Computed values

low-density amorphous InGaZnO4 (mass density 5.53 g/cm³) containing an H_i defect, S8 (168-atom structural model); HSE06 + transition-state theory with r²SCAN prefactors (remark: a learned potential made the glass; the activation energy is too high, to judge by measurements); log10 of the defect's diffusivity in cm²/s (charge +1, at 100 °C) -19.9; log10 of the defect's diffusivity in cm²/s (charge +1, at 200 °C) -15.9; log10 of the defect's diffusivity in cm²/s (charge +1, at 300 °C) -13.2; log10 of the defect's diffusivity in cm²/s (charge +1, at 400 °C) -11.4